DFT results

gas-phase dissociative electron attachment e⁻ + Nb(O)Me → NbMe⁻ + O | PBE0-D3(BJ)//ωB97X-D3(BJ) (remark: not checked against measurements; a ground state's spin is unsure) | 0 K thermochemical limit for the reaction 6.86 eV
β-Si3N4 (space group P63/m), Al on Si's site next to a vacancy of N, charge +1, spin 1/2, on the N site with 3 Si at a mean 1.73 Å, about Cs symmetry, nucleus: N with 3 Si at 1.69 to 1.77 Å, 1.69 Å from the atom with the most spin | r2SCAN on HSE06 geometries (remark: this charge is never the stable one; in a test radical the isotropic part was over 25% off the all-electron value) | ¹⁴N isotropic hyperfine coupling constant 15.6 MHz | dipolar hyperfine coupling T of ¹⁴N (A∥ = A_iso + 2T) 2.44 MHz
substitutional Cl at the Ni site of the Σ5 (310)[001] symmetric tilt grain boundary in CsCl-type NiAl, A = 0.78 nm² per solute | DFT (PBEsol) (remark: not checked against measurements; the solute relaxes over 1 Å off that site) | ΔE_seg for the lowest-energy segregation site, bulk NiAl substitutional reference (negative = attractive) -1.73 eV
tetragonal germanium oxide, interstitial chlorine diffusion, path: the lowest for long-range travel along one line, charge +1 | DFT (PBEsol) (remark: a rival form or path lies close; not checked against measurements) | minimum eigenvalue of ΔPij = Pij(saddle) − ⟨Pij(ground state)⟩, averaged over orientations, P being the elastic dipole tensor (positive for expansion) -18.0 eV | ΔP2 (ΔP1 ≤ ΔP2 ≤ ΔP3), principal values of the saddle-point elastic dipole minus the orientation-averaged ground-state dipole, positive = expansive 4.2 eV | highest principal value of the activation elastic dipole tensor (saddle point minus orientation-averaged ground state, positive for expansion) 6.5 eV
bare Ru(0001) slab, tricarbonyl(trimethylenemethane)ruthenium adsorbed on a full inhibitor layer of bis(dimethylamino)dimethylsilane (bound by SiMe2(NMe2)2 → SiC6H17N2* + ½ H2; 1.9 per nm²), supercell area of 1.57 nm² | r2SCAN+rVV10 | nearest-neighbour distance from the molecule's O to inhibitor H 2.48 Å | precursor Ru height relative to the top of the undisturbed layer (highest heavy atom) 1.5 Å | Bader net charge of the adsorbate -0.04 e
In-Zn-O in the amorphous phase (In:Zn at. ratio 1:2), In atom (bonded to 5 O; to 6 O without the defect; 2.19 Å from the defect) at an O vacancy (charge 0; the missing O was bonded to 2 In and 3 Zn; nearest metals Zn at 2.0 Å, In at 2.0 Å, Zn at 2.1 Å, In at 2.2 Å and Zn at 2.5 Å) | DFT (r2SCAN) (remark: not checked against measurements; a learned potential made the glass; it may ionize in a larger cell; with the core hole its sign may differ) | initial-state ΔBE(In 1s) vs. the In mean in the defect-free film 0.12 eV | initial-state indium 1s core-electron binding energy minus that of the same atom without the defect 0.35 eV
the product complex of the gas-phase protolysis Al(N(CH3)2)3 + CH3OH → Al(N(CH3)2)2(CH3O) + HN(CH3)2, singlet | ωB97M-V//ωB97X-D3(BJ) (remark: not checked against measurements) | ΔH(298 K) relative to separated reactants -169.3 kJ mol⁻¹
solid In(Me)3, molecular crystal in the P42/n structure, primitive cell of 8 formula units | PBE0-D4//rev-vdW-DF2 (remark: the same calculation in rev-vdW-DF2 missed its lab check on differences between like compounds; melting and decomposition are ignored; this method overstates metal-organics' vapor pressures, on average over tenfold; the crystal has an imaginary mode; a very soft mode may overstate the entropy and pressure) | base-10 logarithm of the vapor pressure in Pa at -75 °C -2.0 | base-10 logarithm of the vapor pressure in Pa at -25 °C 1.4 | base-10 logarithm of the vapor pressure in Pa at 25 °C 3.6 | sublimation point at 1 Torr 263 K